HISS run on Si dangling bond (backed by two Si and one O) near the interface of SiO2 on Si(001) (model 3), 0.7 Å into the Si from interface 2, total charge 0, reaction: Si• + H2O → Si-OH + H (remark: one path at one site in one model; the released atom ends up bonded, not free; an end point may not be fully relaxed; not checked against measurements) finished: formation energy of the initial state from the neutral dangling bond and gas-phase H2O = 1.08 eV
r2SCAN+rVV10 run on near-interface Si dangling bond with one O and two Si back-bonds at SiO2-covered Si0.75Ge0.25(001) strained to Si, 0.7 Å into the Si0.75Ge0.25 from interface 2, total charge 0, reaction: Si• + H2O → Si-OH + H (remark: one path at one site in one model; the released atom ends up bonded, not free; not checked against measurements) finished: formation energy of the initial state from the neutral dangling bond and gas-phase H2O = 0.60 eV, E_TS − E(DB⁰) − E(H2O, gas) = 0.68 eV, energy of the final state with respect to the neutral dangling bond plus free H2O = -0.49 eV